Lu on Hf's site next to S on O's site in monoclinic HfO2 (P21/c) (charge +3, on the O site with 3 Hf at 2.04 to 2.14 Å) was studied in r2SCAN, where its net Bader charge of one oxygen atom located 3.8 Å from the centre of the defect equals -1.35 e, its net Bader charge of one oxygen atom located 3.9 Å from the centre of the defect equals -1.29 e, its net Bader charge of one oxygen atom located 4.0 Å from the centre of the defect equals -1.33 e, its net Bader charge of one oxygen atom located 4.3 Å from the centre of the defect equals -1.33 e, its net Bader charge of one hafnium atom located 4.7 Å from the centre of the defect equals 2.67 e and its net Bader charge of one oxygen atom located 4.8 Å from the centre of the defect equals -1.33 e. Ge-site Ag impurity at the 90-degree Shockley partial dislocation in Ge (Fd-3m) (Burgers vector 1/6⟨112⟩, line along ⟨110⟩, glide plane (111), core structure: glide set, with the double-period reconstruction, one defect per 16.1 Å of line) was studied in HSE06 on r2SCAN geometries (remark: the same calculation in r2SCAN missed its lab check in Si; an electronic state is unsure), where its Eb to the dislocation (q = -1, Eb > 0 attractive) equals 1.44 eV.